Computed values

sodium strontium phosphide (NaSrP) [P6̄2m] | r2SCAN+rVV10 | Fröhlich coupling constant for electrons: 1.05 | electron Fröhlich polaron binding energy E_pol: 34.7 meV | Fröhlich hole–LO-phonon coupling constant α: 1.29 | large-polaron binding energy E_p (holes): 42.6 meV | average LO phonon energy: 33 meV | static dielectric constant used in the polaron calculation: 15.3
InVO₄-III | r2SCAN | Fröhlich coupling constant for electrons: 4.19 | electron Fröhlich polaron binding energy E_pol: 289.7 meV | Fröhlich hole–LO-phonon coupling constant α: 2.84 | large-polaron binding energy E_p (holes): 186.1 meV | average LO phonon energy: 63 meV | high-frequency relative permittivity used in polaron modelling: 3.86
sodium lead magnesium oxide (Na₂PbMgO₄) [P2/m] | r2SCAN | Fröhlich coupling constant for electrons: 1.53 | electron Fröhlich polaron binding energy E_pol: 97.9 meV | Fröhlich hole–LO-phonon coupling constant α: 4.78 | large-polaron binding energy E_p (holes): 320.6 meV | average LO phonon energy: 63 meV | high-frequency relative permittivity used in polaron modelling: 3.69
PbGeF₆ [R3̄] | r2SCAN+rVV10 | Fröhlich coupling constant for electrons: 6.71 | Fröhlich hole–LO-phonon coupling constant α: 12.42 | average LO phonon energy: 31 meV
rubidium calcium phosphide (RbCa₄P₃) [R3̄m] | r2SCAN+rVV10 | Fröhlich coupling constant for electrons: 2.66 | electron Fröhlich polaron binding energy E_pol: 76.0 meV | Fröhlich hole–LO-phonon coupling constant α: 3.46 | large-polaron binding energy E_p (holes): 98.4 meV | average LO phonon energy: 28 meV | static dielectric constant used in the polaron calculation: 11.5
potassium copper selenide (KCuSe) [P6₃/mmc] | r2SCAN | Fröhlich coupling constant for electrons: 0.50 | electron Fröhlich polaron binding energy E_pol: 11.3 meV | Fröhlich hole–LO-phonon coupling constant α: 0.98 | large-polaron binding energy E_p (holes): 22.1 meV | average LO phonon energy: 22 meV | high-frequency relative permittivity used in polaron modelling: 6.56
CaCrO4 [I41/amd] | r2SCAN | Fröhlich coupling constant for electrons: 3.24 | electron Fröhlich polaron binding energy E_pol: 189.3 meV | Fröhlich hole–LO-phonon coupling constant α: 6.32 | average LO phonon energy: 56 meV | high-frequency relative permittivity used in polaron modelling: 3.41 | static dielectric constant used in the polaron calculation: 8.0
cubic double perovskite Cs₂AgInBr₆ | r2SCAN+rVV10 | Fröhlich coupling constant for electrons: 1.82 | electron Fröhlich polaron binding energy E_pol: 28.5 meV | Fröhlich hole–LO-phonon coupling constant α: 3.76 | large-polaron binding energy E_p (holes): 60.6 meV | static dielectric constant used in the polaron calculation: 9.1 | average LO phonon energy: 15 meV